Al-terminated Al3Ti(110) with 17.1 Al per nm² preadsorbed plus adsorbed atomic H, in-plane cell area 1.4 nm²
functional: rev-vdW-DF2
shortest bond from adsorbate H to surface Al: 1.80 Å